First-principles data

| Crystal | Symmetry | Method | Result |
|---|---|---|---|
| Ac$_3$CuGa$_2$O$_9$ | P-3m1, no. 164 | r2SCAN | Cu-site μ$_{spin}$ magnitude (incl. SOC) 0.97 μB |
| C$_{20}$H$_{12}$Br$_2$N$_2$ | P-1, no. 2 | r2SCAN+rVV10 | calculated lowest direct bandgap 2.70 eV |
| Sc$_6$As$_3$Se$_2$S | C2/m, no. 12 | r2SCAN | DOS(E$_F$) 0.40 per eV per atom |
| Ca$_2$AgScSe$_4$ | P2/m, no. 10 | r2SCAN | m$_h$* along b 0.31 m0; effective mass of holes in the [101] direction 0.74 m0; effective mass of holes in the [10−1] direction 2.5 m0 |